First-principles data

At the DFT (r2SCAN) level, Sc3CoBi (P2_1/m) shows an electrons per atom (filled shells, Sc 3d) of 1.9, a band centre from the Fermi level (filled shells, Sc 3d) of -1.61 eV, an electrons per atom (filled shells, Co 3d) of 8.0, a band centre from the Fermi level (filled shells, Co 3d) of -1.73 eV, an electrons per atom (filled shells, Bi 6s) of 1.7 and a band centre from the Fermi level (filled shells, Bi 6s) of -11.40 eV.

According to DFT (r2SCAN), K2NdP5O15 (Cc) has an electrons per atom (filled shells, O 2p) of 5.0 and a band centre from the valence band top (filled shells, O 2p) of -2.76 eV.

At the DFT (r2SCAN) level, YInO3 (P63cm) shows an electrons per atom (filled shells, O 2p) of 5.0 and a band centre from the valence band top (filled shells, O 2p) of -1.66 eV.

According to DFT (r2SCAN), MnIrZn2 (I4/mmm) has an electrons per atom (filled shells, Mn 3d) of 5.6, a band centre from the Fermi level (filled shells, Mn 3d) of -3.33 eV, an electrons per atom (filled shells, Ir 5d) of 8.5, a band centre from the Fermi level (filled shells, Ir 5d) of -2.76 eV, an electrons per atom (filled shells, Zn 3d) of 10 and a band centre from the Fermi level (filled shells, Zn 3d) of -7.58 eV.

At the r²SCAN+rVV10 level, C4H18Cl6Hg3N2O2S2 (P-1) shows an electrons per atom (filled shells, Cl 3p) of 5.7 and a band centre from the valence band top (filled shells, Cl 3p) of -1.37 eV.

At the DFT (r2SCAN) level, Mo2FeGaN (P4/mmm) shows an electrons per atom (filled shells, Mo 4d) of 5.1, a band centre from the Fermi level (filled shells, Mo 4d) of -2.92 eV, an electrons per atom (filled shells, Fe 3d) of 6.7, a band centre from the Fermi level (filled shells, Fe 3d) of -2.69 eV, an electrons per atom (filled shells, Ga 4s) of 1.1 and a band centre from the Fermi level (filled shells, Ga 4s) of -7.77 eV.

At the DFT (r2SCAN) level, Mg2Pd3P (R-3m) shows an electrons per atom (filled shells, Pd 4d) of 9.4, a band centre from the Fermi level (filled shells, Pd 4d) of -3.78 eV, an electrons per atom (filled shells, P 3p) of 3.8 and a band centre from the Fermi level (filled shells, P 3p) of -5.04 eV.

At the r²SCAN+U level, SrVO3 (P-1) shows an electrons per atom (filled shells, V 3d) of 3.0, a band centre from the valence band top (filled shells, V 3d) of -3.75 eV, an electrons per atom (filled shells, O 2p) of 5.0 and a band centre from the valence band top (filled shells, O 2p) of -3.87 eV.